According to MEAM (force field), the intermetallic MnFeNi$_{2}$ (100) surface [I-4m2, tetragonal] (film thickness 5.3 Å) has a surface energy of 2.04 J/m².
At the PBEsol level, the S1 Se1 Sn2 (100) surface [Pmn2$_{1}$, orthorhombic] (film thickness 8.2 Å) (remark: doubtful: it includes the strain energy of another functional's geometry) shows a surface energy of 0.41 J/m².
At the PBEsol level, the (100) surface of TiVO4 [I-4m2] (7.5 Å film) shows a surface energy of 0.57 J/m².
At the PBE level, a (010)-oriented surface of platinum nickel silicide PtNiSi$_{2}$ [Pmc2$_{1}$, orthorhombic] (film thickness 11.5 Å) (remark: doubtful: it includes the strain energy of another functional's geometry) shows a surface energy of 2.09 J/m².